First-principles data

With PBE+D3(BJ), we obtain for an isolated sheet of Sb1 Sc1 Se1 Te2 (bilayer, parallel stacking, Se over Te) a lattice constant a of 4.084 Å, a mean distance to the nearest neighbour of 2.846 Å, a height between the outermost atoms of 17.63 Å and a spacing of the two layers' centres of 10.63 Å.